Q: What does r2SCAN+rVV10 give for a molybdenum-for-germanium substitution in Ge4 S3 Se1 (P1̄) (ordered compound, not a random alloy, Wyckoff site 2i, 3 × S at d_avg = 2.44 Å)?
A: The d_min(Mo–S), q = +1 is 2.43 Å, the magnitude of the Mo displacement from its lattice site for defect charge +1 is 0.76 Å, the d_min(Mo–S), q = 0 is 2.45 Å, the magnitude of the Mo displacement from its lattice site for defect charge 0 is 0.82 Å, the d_min(Mo–S), q = -1 is 2.44 Å and the magnitude of the Mo displacement from its lattice site for defect charge -1 is 0.88 Å.